Computed values

Calculations on aqueous Al-N scission with HCl as the etching species (Al(OH)2(H2O)-NH2 cluster for AlN) (microsolvated by 3 additional H2O, c(preassociated etchant) = 1 mol/L, entering ligand first adds to the metal center) with ωB97M-V/C-PCM//B3LYP-D4 (remark: this method missed its lab check; includes the metal's uptake of water; the metal may hold too few waters) yield a Gibbs free energy of the reactant complex relative to the separated reactants at 25 °C of -32.3 kJ mol⁻¹, a first transition-state free energy with respect to infinitely separated reactants (aluminum–chlorine bond formation and hydrogen transfer, 25 °C) of -13.8 kJ mol⁻¹, an intermediate free energy referenced to the free reactants (bond not yet broken, entering group other than water bonded to the metal, 25 °C) of -28.4 kJ mol⁻¹, a free energy of the second transition state (Al–N bond breaking) relative to the isolated reactants at 25 °C of 7.2 kJ mol⁻¹ and a Gibbs free energy of the product complex relative to the separated reactants at 25 °C of -47.2 kJ mol⁻¹. Calculations on the Si–H bond-breaking reaction of the model silicon cluster Si(SiH3)(OH)2-H with NH2O⁻ in water (3 additional explicit water molecules, 1 M etchant, associative mechanism) with LC-ωPBE-D3(BJ)/SMD//B3LYP-D4 (remark: this method missed its lab check) yield a Gibbs free energy of the reactant complex relative to the separated reactants at 25 °C of -24.5 kJ mol⁻¹, a first transition-state free energy with respect to infinitely separated reactants (silicon–oxygen bond formation and hydrogen transfer, 25 °C) of 7.3 kJ mol⁻¹, a Gibbs free energy at 25 °C of adduct intermediate Int1 referenced to the infinitely separated reactants of -5.0 kJ mol⁻¹, a free energy of the second transition state (Si–H bond breaking) relative to the isolated reactants at 25 °C of 46.8 kJ mol⁻¹, a free energy of intermediate 2, with the bond cleaved and a new group on the centre, relative to the isolated reactants at 25 °C of 12.2 kJ mol⁻¹ and a Gibbs free energy of TS3 (H transfer) relative to the separated reactants at 25 °C of 19.9 kJ mol⁻¹.